{"formula": "Al8Cu3Ru", "sg": "C222", "case": "Ru_Cu[0] (site 1 of 3), 36-atom cell", "xc": "DFT-r2SCAN", "average outward movement of the atoms coordinating the defect site [angstrom]": 0.011, "maximum displacement of a host atom from its unrelaxed position [angstrom]": 0.046}
{"formula": "BeTe2Zn", "sg": "I-42d", "xc": "r2SCAN+SOC", "volume [A^3/atom]": 25.4}
{"formula": "YZrN2", "sg": "P4/mmm", "case": "neutral Zr-on-Y antisite, 32-atom cell", "xc": "HSEsol", "DOS near E_F (about ±0.4 eV) [states/eV per atom]": 0.215}
{"formula": "arsenopyrite-type AsFeTe", "xc": "SevenNet-l3i5 (machine-learned potential)", "E_form [eV/atom]": -0.25}
{"formula": "Ru2Co2NiSi10", "sg": "C2/m", "case": "(100) surface, 9.1 Å film", "xc": "DFT-r2SCAN", "work function [eV]": 4.36}
{"formula": "Cd4GeO16Sn5", "sg": "P-1", "xc": "DFT-HSE06", "lattice parameter a [angstrom]": 6.291, "lattice constant b [angstrom]": 6.367, "unit-cell parameter c [angstrom]": 9.367}
{"formula": "Pb3Se4Sn", "sg": "I4/mmm", "case": "(100) facet, 12.1 Å film", "xc": "r2SCAN+rVV10", "E_vac − E_CBM [eV]": 3.32}
{"formula": "MnNb", "sg": "Pm-3m", "xc": "DFT-PBEsol", "volume [A^3/atom]": 13.9}
{"formula": "Ca3Cu8Ga3", "sg": "P-1", "xc": "HSE12", "DOS near E_F (about ±0.4 eV) [states/eV per atom]": 0.305}
{"formula": "Cs2S4U", "sg": "I4/mmm", "xc": "DFT-HSE06", "computed maximum gap around the Fermi energy [eV]": 1.647, "computed energy gap between occupied and unoccupied states [eV]": 1.647}
{"formula": "InSn2Zr", "sg": "P4/mmm", "xc": "MACE-MPA-0 (machine-learned potential)", "bulk modulus K [GPa]": 75}
{"formula": "AsBaHMg", "sg": "P3m1", "case": "(11-20) facet, 4.5 Å film", "xc": "DFT-HSE06", "E_vac − E_CBM [eV]": 1.90}
{"formula": "BaSe2Zn", "sg": "Pnma", "case": "(001) facet, 22.8 Å film", "xc": "DFT-r2SCAN", "E_vac − E_CBM [eV]": 3.17}
{"formula": "S2Sn", "sg": "Fd-3m", "xc": "DFT-HSE06", "computed VBM–CBM gap [eV]": 2.17, "measured": "S2Sn (berndtite, P-3m1): band gap 2.1 eV"}
{"formula": "Bi4S2Sb2Te7", "sg": "P1", "xc": "DFT (LDA)", "remark": "doubtful: the gap is so narrow that the bands may be inverted", "electron band mass [m_0]": 0.12}
{"formula": "MoS6Se2Ta3", "sg": "Imm2", "xc": "r2SCAN+D3(BJ)", "lattice parameter a [angstrom]": 3.319, "lattice constant b [angstrom]": 24.51, "unit-cell parameter c [angstrom]": 5.758}
{"formula": "BaCuMgSe3", "sg": "Cmcm", "case": "I_Se (4-fold site), 1 in 18", "xc": "DFT-r2SCAN", "lattice parameter a [angstrom]": 4.114, "lattice constant b [angstrom]": 13.88, "unit-cell parameter c [angstrom]": 10.41, "mean dopant–neighbour distance over the 4 closest atoms [angstrom]": 2.855, "ΔV_atom/V_atom [%]": 2.302}
{"formula": "Co2Si", "sg": "Pnma", "case": "Au substituting for Co (site 2 of 2), 1 in 16", "xc": "DFT-r2SCAN", "DOS near E_F (about ±0.4 eV) [states/eV per atom]": 0.554, "spin polarization near E_F [%]": -29.83, "total spin moment m_s of the cell [μB]": 11.35, "maximum site-projected spin moment [μB]": 1.222}
{"formula": "AlGaP2", "sg": "P21/m", "xc": "DFT-HSE06", "lattice parameter a [angstrom]": 6.677, "lattice constant b [angstrom]": 3.857, "unit-cell parameter c [angstrom]": 6.833, "density [g/cm³]": 3.166, "⟨d_NN⟩ [angstrom]": 2.297, "interaxial angle β in the conventional cell [deg]": 109.0}
{"formula": "CsP2RbZn2", "sg": "P-3m1", "case": "(11-20) facet, 10.2 Å film", "xc": "DFT-PBEsol", "computed minimum direct band gap [eV]": 1.201}
{"formula": "BaCuIr4Sb3Sr", "sg": "I212121", "xc": "DFT-PBEsol", "E_form [eV/atom]": -0.38}
{"formula": "W2CoPt4Cu", "sg": "P4/mmm", "case": "neutral W-on-Cu antisite, 32-atom cell", "xc": "DFT-r2SCAN", "average outward movement of the atoms coordinating the defect site [angstrom]": 0.007, "maximum displacement of a host atom from its unrelaxed position [angstrom]": 0.044}
{"formula": "Ta3PbS6", "sg": "P63/mcm", "case": "neutral Ta vacancy (site 2 of 2), 40-atom cell", "xc": "DFT-r2SCAN", "DOS near E_F (about ±0.4 eV) [states/eV per atom]": 0.309}
{"formula": "La2Zn3Ag5", "sg": "C2", "xc": "DFT-HSE06", "DOS near E_F (about ±0.4 eV) [states/eV per atom]": 0.527}
{"formula": "BiK2Na", "sg": "P63/mmc", "case": "V_Bi[0], 32-atom cell, from the pure elements", "xc": "r2SCAN+rVV10", "formation enthalpy [eV]": 3.25}
{"formula": "Ga4SSe3Te2", "sg": "Cm", "xc": "DFT-HSE06", "volume [A^3/atom]": 28.7}
{"formula": "La3NPSb", "sg": "P21/m", "case": "(010) surface, 12.9 Å film", "xc": "DFT-HSE06", "computed minimum direct band gap [eV]": 0.836}
{"formula": "CoPt", "sg": "I41/amd", "case": "(110) facet, 9.2 Å film", "xc": "MS-PBEl", "magnetic moment per atom [μB per atom]": 1.19}
{"formula": "Ba2Rh", "sg": "P42/mnm", "case": "(100) facet, 10.7 Å film", "xc": "DFT-HSE06", "computed VBM–CBM gap [eV]": 0.00}
{"formula": "NaLuRuH6", "sg": "F-43m", "case": "Sc substituting for Lu, 1 in 4", "xc": "DFT-HSE06", "computed maximum gap around the Fermi energy [eV]": 3.994, "computed energy gap between occupied and unoccupied states [eV]": 3.994}
{"formula": "Ta3In2Se6", "sg": "R32", "xc": "PET-OMat-S (machine-learned potential)", "volume [A^3/atom]": 24.4}
{"formula": "CaO6PdSe", "sg": "P312", "xc": "DFT-HSE06", "lattice parameter a [angstrom]": 4.968, "unit-cell parameter c [angstrom]": 5.049, "density [g/cm³]": 4.947, "⟨d_NN⟩ [angstrom]": 1.875, "closest atom–atom distance [angstrom]": 1.791}